Computed values

According to r2SCAN+rVV10, Mg3Al2Se6 in R3 has a highest phonon frequency of 393 cm-1, a highest longitudinal phonon frequency at gamma of 393 cm-1, a mean phonon frequency of 201 cm-1, a Debye temperature of the mean phonon frequency of 386 K, a widest phonon gap of 47 cm-1 and a zero point energy of 37.4 meV/atom.
According to r2SCAN+rVV10, orthorhombic manganese tin telluride (MnSn3Te4) in Cmmm (remark: may be too low, without LO-TO splitting) has a highest phonon frequency of 153 cm-1.
According to r²SCAN, cubic Zr6Pd7Al16 intermetallic in Fm-3m has a highest phonon frequency of 388 cm-1, a mean phonon frequency of 221 cm-1, a Debye temperature of the mean phonon frequency of 424 K, a widest phonon gap of 22 cm-1, a zero point energy of 41.1 meV/atom and an isochoric specific heat at 298 K of 0.377 J/(g K).
According to r2SCAN+rVV10, rhombohedral Ge4As2Te7 in R-3m (remark: has imaginary modes; may be too low, without LO-TO splitting) has a highest phonon frequency of 190 cm-1.